{"formula": "LaCr2Al20", "sg": "Fd-3m", "case": "(111) surface, ending in 3 Al over CrAl3", "xc": "r2SCAN", "work function [eV]": 4.36}
{"formula": "bismuth gallium oxide Bi25GaO39", "sg": "P1", "case": "Bi vacancy, Wyckoff position 1a (0.25, 0.07, 0.58)", "xc": "HSE06", "transition level above valence band (+3/+2) [eV]": 0.13, "transition level below conduction band (+3/+2) [eV]": 3.30, "transition level above valence band (+2/0) [eV]": 1.34, "transition level below conduction band (+2/0) [eV]": 2.08, "transition level above valence band (0/-3) [eV]": 1.40, "transition level below conduction band (0/-3) [eV]": 2.03}
{"formula": "indium niobium fluoride In2Nb3F9", "sg": "C2/m", "case": "(110) slab, outermost layer InF, subsurface F", "xc": "r2SCAN", "outer atoms move out from slab middle (F) [Å]": 0.06, "outer atoms move out from slab middle (In) [Å]": -0.37}
{"formula": "PtSe1.771S0.229", "sg": "P-3m1", "case": "disordered solid solution", "xc": "r²SCAN+rVV10", "volume [Å³ per atom]": 21.0}
{"formula": "AlPS4", "sg": "P-42c", "case": "Cl on the S site", "xc": "r²SCAN+rVV10 with HSE06 band edges", "unpaired electrons (charge +1)": 0.00, "unpaired electrons (charge 0)": 1, "unpaired electrons (charge -1)": 0.00}
{"formula": "cobalt fluoride CoF2", "sg": "Fm-3m", "case": "(111) slab, outermost layer F, subsurface Co", "xc": "r²SCAN+U", "empty surface states below conduction bottom [eV]": 0.15, "tensile surface stress averaged over directions [N/m]": 3.3}
{"formula": "In4AsP3", "sg": "Amm2", "case": "In vacancy, Wyckoff position 2a (0, 0, 0)", "xc": "HSE06", "remark": "further charges may be stable", "transition level above valence band (+1/-3) [eV]": 0.96, "transition level below conduction band (+1/-3) [eV]": 0.14}
{"formula": "Cu2Al2Se3S", "sg": "C2", "case": "(110) slab, outermost layer Cu, subsurface Se, from the bulk band edges", "xc": "HSE06", "ionization potential [eV]": 5.86}
{"formula": "BaTeS3", "sg": "Pnma", "case": "S vacancy, 8d site (0.12, 0.51, 0.84)", "xc": "r²SCAN+rVV10 with HSE06 band edges", "remark": "further charges may be stable", "emission width at 300 K (electron capture at charge +1) [eV]": 0.36}
{"formula": "bismuth ruthenium oxide Bi2RuO6", "sg": "C2/m", "case": "(20-1) slab, outermost layer O, subsurface O, O and RuO, from the bulk band edges", "xc": "r2SCAN", "electron affinity [eV]": 5.57}
{"formula": "intermetallic YCuIn", "sg": "P-62m", "case": "neutral Y vacancy, Y-rich chemical potentials", "xc": "r2SCAN", "unrelaxed formation energy [eV]": 3.32, "change of net moment [μB]": 0.0}
{"formula": "cubic Dy2O3", "case": "Cr on the Dy site, Wyckoff position 8a (0, 0, 0)", "xc": "r²SCAN with HSE06 band edges", "zero phonon line (electron capture at charge +1) [eV]": 3.72, "relaxation energy (electron capture at charge +1) [eV]": 0.97, "mean phonon energy (electron capture at charge +1) [meV]": 66, "lower bound on the Huang Rhys factor (electron capture at charge +1)": 14.7, "classical barrier to nonradiative capture (electron capture at charge +1) [eV]": 1.95, "emission peak if radiative (electron capture at charge +1) [eV]": 2.75}